r2SCAN predicts that an ordered alloy with As on 1 of 32 Si sites in Si (silicon) (Fd3̄m, No. 227) (neutral Si₃₁As supercell, space group I4̄3m, uniaxial tension along [111], all other stress components relaxed) (remark: run without spin, though a magnetic state lies lower at the highest stress) has a min. Si-As distance at max. stress (neighbors defined at zero strain) of 2.4 angstrom, a d_max(Si–As) at peak stress over pairs that are neighbors at zero strain of 3.37 angstrom, a minimum Si–Si distance at maximum stress among atoms that are neighbors in the unstrained crystal of 2.32 angstrom and a length of the longest original Si–Si bond at the stress maximum of 2.80 angstrom.